{"compound": "HfSSe", "system": "two-dimensional crystal", "method": "DFT (PBE)", "VBM depth below vacuum [eV]": 5.81}